Simulation summary

## Na2PtS2 (Immm), (010) surface, 13.2 Å film
rev-vdW-DF2 results
remark: doubtful: it includes the strain energy of another functional's geometry
surface energy: 0.51 J m-2

## Pd3Se4 (C2/m)
SG4 results
remark: doubtful: it includes the strain energy of another functional's geometry
ΔH_f: -0.31 eV per atom

## CuAgZnSiSe2Te2 (C2)
LAK results
remark: doubtful: it includes the strain energy of another functional's geometry
ΔH_f: -0.32 eV per atom

## LaLuN4O2Ta2 (Fmm2)
MS1 results
electron effective mass: 0.45 mₑ

## Bi2SeTe2 (P21/m)
DFT-HSE06 results
minimum atomic pair distance r_min: 2.815 Å

## Ag2AlBa4Zn (Pmm2)
DFT-r2SCAN results
N(E) within ~0.4 eV of E_F: 0.893 states/eV per atom

## Pb7S8Sn (I4/mmm), Pb-site Ag (Ag_Pb) (site 1 of 2), substitution level 1/14
DFT-r2SCAN results
unit cell dimension a: 8.357 Å
c-axis lattice parameter: 11.89 Å
average bond length at the dopant site (6 nearest neighbors): 2.897 Å
relative variation of the volume per atom: -1.774 %

## Ba2Pd4SbBi3 (C222), Si substituting for Bi (4-fold site), 1 in 9
r²SCAN+SOC results
N(E) within ~0.4 eV of E_F: 0.500 states/eV per atom

## C3Cr2Hf2 (P-1)
DFT-PBEsol results
N(E) within ~0.4 eV of E_F: 0.565 states/eV per atom

## Sn2Pt2SSe7 (Cm)
DFT-r2SCAN results
remark: doubtful: it includes the strain energy of another functional's geometry
ΔH_f: -0.46 eV per atom

## Ba2Cu3NiP8 (P-4m2)
PET-OMat-S (machine-learned potential) results
isotropic shear modulus μ (Hill approximation): 38.33 GPa
isotropic Young's modulus in the Voigt–Reuss–Hill (VRH) scheme: 100.0 GPa
ω_max(Γ) of the simulation cell: 462.1 cm⁻¹
energy of mixing ΔE_mix (reference states: BaNi2P4 and BaCu2P4, both in space group I4/mmm): -0.759 meV/atom
polycrystalline Poisson's ratio ν (Hill average): 0.304
polycrystalline longitudinal sound velocity: 5.304 km s⁻¹

## MoS2Se2Ta (P2/m), ultrathin sheet, 1 ML
rVV10 results
N(E) within ~0.2 eV of E_F: 0.577 states/eV per atom